Calculated properties

r2SCAN predicts that rhombohedral MgNi9Y2 (R3m) (-0.75% biaxial strain parallel to (10-10)) (remark: doubtful) has an energy relative to the unstrained cell of 1.196 meV/atom and a mean in-plane stress, positive in tension of -1.896 GPa.

rev-vdW-DF2 gives trigonal Al3Ga5S3Se5 (P3m1) (-0.75% [1-100] uniaxial strain) an energy relative to the unstrained cell of 0.419 meV/atom and a uniaxial stress, positive in tension of -0.679 GPa.

PET-OMat-S (machine-learned potential) gives monoclinic In6N2P3Sb (Pm) (+1% biaxial strain parallel to (010)) an energy relative to the unstrained cell of 1.825 meV/atom and a mean in-plane stress, positive in tension of 1.202 GPa.

PET-OMat-S (machine-learned potential) predicts that cubic CdPd7 (Fm-3m) (+1.2% biaxial strain parallel to (110)) has an energy relative to the unstrained cell of 2.875 meV/atom and a mean in-plane stress, positive in tension of 2.401 GPa.

MACE-MPA-0 (machine-learned potential) predicts that Zr2V2B3 (C2/m) (-1% biaxial strain in the (010) plane) has an energy relative to the unstrained cell of 2.080 meV/atom and a mean in-plane stress, positive in tension of -2.430 GPa.

EAM (force field) gives hexagonal AlAu2Zr (P6_3/mmc) (-2.4% biaxial strain parallel to (0001)) an energy relative to the unstrained cell of 9.154 meV/atom and a mean in-plane stress, positive in tension of -3.048 GPa.

N12 predicts that monoclinic CuHg2InS4 (Cm) (-1.2% biaxial strain parallel to (100)) has an energy relative to the unstrained cell of 2.499 meV/atom and a mean in-plane stress, positive in tension of -1.242 GPa.

HSE06 predicts that Sb4Te3 (R-3m) (-1.5% uniaxial strain along [11-20]) has an energy relative to the unstrained cell of 1.358 meV/atom and a uniaxial stress, positive in tension of -0.873 GPa.